At the r2SCAN on r2SCAN+rVV10 geometries level, a surface Ir atom (bonded to 9 Ir, and to C of the adsorbate; 0.1 Å above the adsorbate-free surface's top heavy atom) beside the adsorbed product of the step InMe3 → InMe2* + Me* on bare (111)-oriented iridium surface (adsorbate coverage of 0.98 per nm²) (remark: the product may have lower forms) shows a Bader charge of Ir (ground state) of 0.07 e and a Bader charge of Ir (with the core hole, counting its charge) of -0.11 e.